SiH2Cl* on Ni/Si-terminated NiSi(111) bearing 1.3 pre-adsorbed N,N′-diisopropylacetamidinate (iPr-amd) ligands per nm², 1.54 nm² cell, iPr-amd: N,N'-diisopropylacetamidinate by optB88-vdW//rev-vdW-DF2 (remark: the same calculation in rev-vdW-DF2 missed its lab check on clean surfaces; the clean surface's cell may differ in width) -> shift in adsorption energy vs. the clean surface (positive if weaker) 0.04 eV
CH2OH adsorbed on Rh(111) precovered with 1.9 (EtCp) per nm², 1.57 nm² cell by r2SCAN+rVV10//rev-vdW-DF2 (remark: the same calculation in rev-vdW-DF2 missed its lab check on clean surfaces; the slab's lower magnetic state isn't used; the clean surface's cell may differ in width) -> shift in adsorption energy vs. the clean surface (positive if weaker) 0.15 eV
Si2H6 adsorbed on Si-terminated CoSi2(111) precovered with 0.7 iPr-dad per nm², 1.49 nm² cell, iPr-dad: 1,4-diisopropyl-1,4-diazabutadiene by RPBE//rev-vdW-DF2 (remark: the same calculation in rev-vdW-DF2 missed its lab check on clean surfaces; the clean surface's cell may differ in width) -> shift in adsorption energy vs. the clean surface (positive if weaker) 0.02 eV
SiH3CH3 adsorbed on Si-terminated tetragonal MoSi2(112) precovered with 3.6 (Cp) per nm², cell cross-section 1.65 nm^2 by optB88-vdW//rev-vdW-DF2 (remark: the same calculation in rev-vdW-DF2 missed its lab check on clean surfaces; the search may have missed a lower arrangement of the layer; the clean surface's cell may differ in width) -> shift in adsorption energy vs. the clean surface (positive if weaker) -0.03 eV
CH3O on Ir(111) with 1.9 hfac nm⁻² preadsorbed, 1.61 nm² cell, hfac: hexafluoroacetylacetonate by RPBE//rev-vdW-DF2 (remark: the same calculation in rev-vdW-DF2 missed its lab check on clean surfaces; the clean surface's cell may differ in width) -> shift in adsorption energy vs. the clean surface (positive if weaker) 0.11 eV
Si3H8 surface species on the mixed Co–Si termination of CoSi(100) with cyclopentadienyl (Cp) preadsorbed at an areal density of 1.9 nm⁻², cell cross-section 1.56 nm^2 by r2SCAN+rVV10//rev-vdW-DF2 (remark: the same calculation in rev-vdW-DF2 missed its lab check on clean surfaces; an adsorbate has partly split; an adsorbed state may be short-lived; it may split as it lands; the slab's lower magnetic state isn't used; the clean surface's cell may differ in width) -> shift in adsorption energy vs. the clean surface (positive if weaker) 0.39 eV
MoCp2Cl2 adsorbed on Mo(110) precovered with 11.4 O per nm², 1.75 nm² cell by RPBE//rev-vdW-DF2 (remark: the same calculation in rev-vdW-DF2 missed its lab check on clean surfaces; an adsorbed state may be short-lived; it may split as it lands; the layer has a lower arrangement that the search missed; it binds differently on the clean surface) -> shift in adsorption energy vs. the clean surface (positive if weaker) 0.01 eV
Al(CH3)2Cl on the Al-terminated (110) surface of Al3Ti precovered with 8.6 Br/nm², cell cross-section 1.4 nm^2 by optB88-vdW//rev-vdW-DF2 (remark: the same calculation in rev-vdW-DF2 missed its lab check on clean surfaces; the surface itself rearranges; the layer rearranges into a lower form than its reference; an adsorbate has partly split; an adsorbed state may be short-lived; may include a further rebuilding of the surface; it binds differently on the clean surface) -> shift in adsorption energy vs. the clean surface (positive if weaker) 0.63 eV
SiH2I2 adsorbed on Si-terminated NbSi2(10-12) precovered with 16.3 F per nm², 1.53 nm² cell by rev-vdW-DF2 (remark: this method missed its lab check on clean surfaces; the surface itself rearranges; it may split as it lands; an adsorbate has partly split; an adsorbed state may be short-lived; the layer has a lower arrangement that the search missed; may include a further rebuilding of the surface; it binds differently on the clean surface) -> shift in adsorption energy vs. the clean surface (positive if weaker) 1.17 eV
SiH4 adsorbed on Si-terminated IrSi(011) (axes b < a < c) precovered with 2.5 CH2CHCH2 per nm², cell cross-section 1.57 nm^2 by RPBE//rev-vdW-DF2 (remark: the same calculation in rev-vdW-DF2 missed its lab check on clean surfaces; an adsorbed state may be short-lived) -> shift in adsorption energy vs. the clean surface (positive if weaker) 0.02 eV
SiH3CH3 adsorbed on Ni-terminated δ-Ni2Si(100) (axes b < a < c) precovered with 5.7 CO per nm², 1.05 nm² cell by optB88-vdW//rev-vdW-DF2 (remark: the same calculation in rev-vdW-DF2 missed its lab check on clean surfaces; the layer rearranges into a higher form than its reference, and a lower one may exist; it may split as it lands) -> shift in adsorption energy vs. the clean surface (positive if weaker) 0.33 eV
H* on Ru(10-15) in the presence of 2.4 adsorbed Me-amd per nm², 1.69 nm² cell, Me-amd: N,N'-dimethylacetamidinate by RPBE//rev-vdW-DF2 (remark: the same calculation in rev-vdW-DF2 missed its lab check on clean surfaces; the clean surface's cell may differ in width) -> shift in adsorption energy vs. the clean surface (positive if weaker) 0.11 eV
Ru(acac)3 adsorbed on Al-terminated RuAl(100) precovered with 22.3 Ru per nm², 1.61 nm² cell, acac: acetylacetonate by rev-vdW-DF2 (remark: this method missed its lab check on clean surfaces; the search may have missed a lower arrangement of the layer; it binds differently on the clean surface) -> shift in adsorption energy vs. the clean surface (positive if weaker) -3.81 eV
Si2H6 adsorbed on silicon-terminated RhSi(011) with the MnP structure (lattice axes b < a < c) and a precoverage of 8.8 Cl per nm², cell cross-section 1.58 nm^2 by optB88-vdW//rev-vdW-DF2 (remark: the same calculation in rev-vdW-DF2 missed its lab check on clean surfaces; an adsorbed state may be short-lived; it binds differently on the clean surface) -> shift in adsorption energy vs. the clean surface (positive if weaker) 0.31 eV
Al(C2H5)3 adsorbed on Al/Ni-terminated NiAl(110) precovered with 1.2 iPr-dad per nm², 1.64 nm² cell, iPr-dad: 1,4-diisopropyl-1,4-diazabutadiene by r2SCAN+rVV10//rev-vdW-DF2 (remark: the same calculation in rev-vdW-DF2 missed its lab check on clean surfaces; the clean surface's cell may differ in width) -> shift in adsorption energy vs. the clean surface (positive if weaker) -0.10 eV
Si2Cl6* on Si-terminated Mo3Si(110) precovered by PF3* at 3.0 nm⁻², cell cross-section 1.35 nm^2 by RPBE//rev-vdW-DF2 (remark: the same calculation in rev-vdW-DF2 missed its lab check on clean surfaces; it binds differently on the clean surface) -> shift in adsorption energy vs. the clean surface (positive if weaker) -0.28 eV
SiH3N(CH3)2 on Si-precovered (11.8 nm⁻²), Si-terminated TaSi2(10-12), cell cross-section 1.53 nm^2 by r2SCAN+rVV10//rev-vdW-DF2 (remark: the same calculation in rev-vdW-DF2 missed its lab check on clean surfaces; an adsorbed state may be short-lived; it binds differently on the clean surface) -> shift in adsorption energy vs. the clean surface (positive if weaker) 0.61 eV